DFT results

Task: estimate the r2SCAN result for the Al-rich antiphase boundary on (1 0 0) with displacement vector 1/2[1 -1 0] in L12 Al3Sc (remark: not checked against measurements).
Answer: specific energy of the antiphase boundary, referenced to an elemental aluminum reservoir 0.374 J/m^2